DFT results

Q: What does a collision-limit estimate on ωB97M(2)//PBE0-D3(BJ) give for the gas-phase reaction ZnCl(OAc) → ZnCl + OAc (remark: not checked against measurements)?
A: The upper limit of log10 k∞ (k∞ in s⁻¹) at 200 °C is -29.0, the upper limit of log10 k∞ (k∞ in s⁻¹) at 300 °C is -20.7 and the upper limit of log10 k∞ (k∞ in s⁻¹) at 400 °C is -14.8.

Task: estimate the a collision-limit estimate on ωB97M-V//PBE0-D3(BJ) result for the gas-phase reaction Al2Cl6 → 2 AlCl3 (remark: not checked against measurements).
Answer: upper limit of log10 k∞ (k∞ in s⁻¹) at 200 °C 4.1, upper limit of log10 k∞ (k∞ in s⁻¹) at 300 °C 6.7 and upper limit of log10 k∞ (k∞ in s⁻¹) at 400 °C 8.4

Task: estimate the a collision-limit estimate on PBE0-D3(BJ) result for the gas-phase reaction WF4(OH)2 → WF4(OH) + OH (remark: not checked against measurements).
Answer: upper limit of log10 k∞ (k∞ in s⁻¹) at 200 °C -22.0, upper limit of log10 k∞ (k∞ in s⁻¹) at 300 °C -15.0 and upper limit of log10 k∞ (k∞ in s⁻¹) at 400 °C -10.2

Q: What does a collision-limit estimate on ωB97M-V//PBE0-D3(BJ) give for the gas-phase reaction [Mg(nPr)2]2 → 2 Mg(nPr)2 (remark: not checked against measurements)?
A: The upper limit of log10 k∞ (k∞ in s⁻¹) at 200 °C is 7.4, the upper limit of log10 k∞ (k∞ in s⁻¹) at 300 °C is 9.6 and the upper limit of log10 k∞ (k∞ in s⁻¹) at 400 °C is 11.2.

Q: What does a collision-limit estimate on ωB97M-V//PBE0-D3(BJ) give for the gas-phase reaction Sn(NH2)4 → Sn(NH2)3 + NH2 (remark: not checked against measurements)?
A: The upper limit of log10 k∞ (k∞ in s⁻¹) at 200 °C is -15.1, the upper limit of log10 k∞ (k∞ in s⁻¹) at 300 °C is -9.2 and the upper limit of log10 k∞ (k∞ in s⁻¹) at 400 °C is -5.1.

Q: What does a collision-limit estimate on CCSD(T)//PBE0-D3(BJ) give for the gas-phase reaction [In(OtBu)]2 → 2 In(OtBu) (remark: not checked against measurements)?
A: The upper limit of log10 k∞ (k∞ in s⁻¹) at 200 °C is 3.3, the upper limit of log10 k∞ (k∞ in s⁻¹) at 300 °C is 6.2 and the upper limit of log10 k∞ (k∞ in s⁻¹) at 400 °C is 8.2.

Task: estimate the a collision-limit estimate on ωB97M-V//PBE0-D3(BJ) result for the gas-phase reaction P(OtBu)3 → P(OtBu)2 + OtBu (remark: not checked against measurements).
Answer: upper limit of log10 k∞ (k∞ in s⁻¹) at 200 °C -21.5, upper limit of log10 k∞ (k∞ in s⁻¹) at 300 °C -14.0 and upper limit of log10 k∞ (k∞ in s⁻¹) at 400 °C -8.8

Q: What does a collision-limit estimate on ωB97M-V//PBE0-D3(BJ) give for the gas-phase reaction Mo(tBu)F5 → MoF5 + tBu (remark: not checked against measurements; unsure, as CCSD(T) disagrees; at the collision or kT/h limit)?
A: The upper limit of log10 k∞ (k∞ in s⁻¹) at 400 °C is 13.1.

Task: estimate the a collision-limit estimate on ωB97M(2)//PBE0-D3(BJ) result for the gas-phase reaction SnH3(vinyl) → SnH3 + vinyl (remark: not checked against measurements).
Answer: upper limit of log10 k∞ (k∞ in s⁻¹) at 200 °C -17.2, upper limit of log10 k∞ (k∞ in s⁻¹) at 300 °C -11.0 and upper limit of log10 k∞ (k∞ in s⁻¹) at 400 °C -6.7

Task: estimate the a collision-limit estimate on PBE0-D3(BJ) result for the gas-phase reaction SrEt2 → SrEt + Et (remark: not checked against measurements).
Answer: upper limit of log10 k∞ (k∞ in s⁻¹) at 200 °C 1.1, upper limit of log10 k∞ (k∞ in s⁻¹) at 300 °C 4.2 and upper limit of log10 k∞ (k∞ in s⁻¹) at 400 °C 6.4

Task: estimate the a collision-limit estimate on ωB97M-V//PBE0-D3(BJ) result for the gas-phase reaction InMe2(CF3) → InMe(CF3) + Me (remark: not checked against measurements).
Answer: upper limit of log10 k∞ (k∞ in s⁻¹) at 200 °C -12.6, upper limit of log10 k∞ (k∞ in s⁻¹) at 300 °C -7.3 and upper limit of log10 k∞ (k∞ in s⁻¹) at 400 °C -3.6

Q: What does a collision-limit estimate on ωB97M-V//PBE0-D3(BJ) give for the gas-phase reaction AlBr3(CO) → AlBr3 + CO (remark: not checked against measurements)?
A: The upper limit of log10 k∞ (k∞ in s⁻¹) at 200 °C is 12.6.

Q: What does a collision-limit estimate on CCSD(T)//PBE0-D3(BJ) give for the gas-phase reaction NiCl → Ni + Cl (remark: not checked against measurements; a ground state's spin is unsure; a large T1 diagnostic)?
A: The upper limit of log10 k∞ (k∞ in s⁻¹) at 200 °C is -22.6, the upper limit of log10 k∞ (k∞ in s⁻¹) at 300 °C is -16.0 and the upper limit of log10 k∞ (k∞ in s⁻¹) at 400 °C is -11.4.

Task: estimate the a collision-limit estimate on r2SCAN-D4//PBE0-D3(BJ) result for the gas-phase reaction RuCpH(CO)2 → RuCp(CO)2 + H (remark: not checked against measurements).
Answer: upper limit of log10 k∞ (k∞ in s⁻¹) at 200 °C -17.2, upper limit of log10 k∞ (k∞ in s⁻¹) at 300 °C -11.3 and upper limit of log10 k∞ (k∞ in s⁻¹) at 400 °C -7.1

Q: What does a collision-limit estimate on ωB97M-V//PBE0-D3(BJ) give for the gas-phase reaction TaCl5(NMe3) → TaCl5 + NMe3 (remark: not checked against measurements)?
A: The upper limit of log10 k∞ (k∞ in s⁻¹) at 200 °C is 7.1, the upper limit of log10 k∞ (k∞ in s⁻¹) at 300 °C is 9.1 and the upper limit of log10 k∞ (k∞ in s⁻¹) at 400 °C is 10.4.

Task: estimate the a collision-limit estimate on ωB97M-V//PBE0-D3(BJ) result for the gas-phase reaction Pb(NMe2) → Pb + NMe2 (remark: not checked against measurements; spin-orbit coupling is treated only roughly).
Answer: upper limit of log10 k∞ (k∞ in s⁻¹) at 200 °C 1.2, upper limit of log10 k∞ (k∞ in s⁻¹) at 300 °C 3.7 and upper limit of log10 k∞ (k∞ in s⁻¹) at 400 °C 5.5

Q: What does a collision-limit estimate on PBE0-D3(BJ) give for the gas-phase reaction As(hmds)3 → As(hmds)2 + hmds (hmds: bis(trimethylsilyl)amido) (remark: not checked against measurements)?
A: The upper limit of log10 k∞ (k∞ in s⁻¹) at 200 °C is -1.2, the upper limit of log10 k∞ (k∞ in s⁻¹) at 300 °C is 3.2 and the upper limit of log10 k∞ (k∞ in s⁻¹) at 400 °C is 6.3.

Q: What does a collision-limit estimate on CCSD(T)//PBE0-D3(BJ) give for the gas-phase reaction Ta(NtBu)Et3 → Ta(NtBu)Et2 + Et (remark: not checked against measurements)?
A: The upper limit of log10 k∞ (k∞ in s⁻¹) at 200 °C is -14.8, the upper limit of log10 k∞ (k∞ in s⁻¹) at 300 °C is -8.8 and the upper limit of log10 k∞ (k∞ in s⁻¹) at 400 °C is -4.6.

Q: What does a collision-limit estimate on PBE0-D3(BJ) give for the gas-phase reaction TiCl3(OH) → TiCl2(OH) + Cl (remark: not checked against measurements)?
A: The upper limit of log10 k∞ (k∞ in s⁻¹) at 200 °C is -24.6, the upper limit of log10 k∞ (k∞ in s⁻¹) at 300 °C is -17.4 and the upper limit of log10 k∞ (k∞ in s⁻¹) at 400 °C is -12.3.

Task: estimate the a collision-limit estimate on ωB97M-V//PBE0-D3(BJ) result for the gas-phase reaction WF3 → WF2 + F (remark: not checked against measurements; spin-orbit coupling is treated only roughly; a ground state's spin is unsure).
Answer: upper limit of log10 k∞ (k∞ in s⁻¹) at 200 °C -41.2, upper limit of log10 k∞ (k∞ in s⁻¹) at 300 °C -31.3 and upper limit of log10 k∞ (k∞ in s⁻¹) at 400 °C -24.4

Task: estimate the a collision-limit estimate on CCSD(T)//PBE0-D3(BJ) result for the gas-phase reaction YF2 → YF + F (remark: not checked against measurements).
Answer: upper limit of log10 k∞ (k∞ in s⁻¹) at 200 °C -50.2, upper limit of log10 k∞ (k∞ in s⁻¹) at 300 °C -38.8 and upper limit of log10 k∞ (k∞ in s⁻¹) at 400 °C -30.7

Task: estimate the a collision-limit estimate on ωB97M(2)//PBE0-D3(BJ) result for the gas-phase reaction AlCl2(NEtMe) → AlCl2 + NEtMe (remark: not checked against measurements).
Answer: upper limit of log10 k∞ (k∞ in s⁻¹) at 200 °C -23.6, upper limit of log10 k∞ (k∞ in s⁻¹) at 300 °C -16.1 and upper limit of log10 k∞ (k∞ in s⁻¹) at 400 °C -10.8

Q: What does a collision-limit estimate on r2SCAN-D4//PBE0-D3(BJ) give for the gas-phase reaction ScCp2Cl → ScCp2 + Cl (remark: not checked against measurements)?
A: The upper limit of log10 k∞ (k∞ in s⁻¹) at 200 °C is -37.0, the upper limit of log10 k∞ (k∞ in s⁻¹) at 300 °C is -27.6 and the upper limit of log10 k∞ (k∞ in s⁻¹) at 400 °C is -21.0.

Task: estimate the a collision-limit estimate on PBE0-D3(BJ) result for the gas-phase reaction CoCp(CO)(thf) → CoCp(thf) + CO (thf: tetrahydrofuran) (remark: not checked against measurements; the functionals disagree widely; a ground state's spin is unsure).
Answer: upper limit of log10 k∞ (k∞ in s⁻¹) at 200 °C 2.1, upper limit of log10 k∞ (k∞ in s⁻¹) at 300 °C 4.9 and upper limit of log10 k∞ (k∞ in s⁻¹) at 400 °C 6.9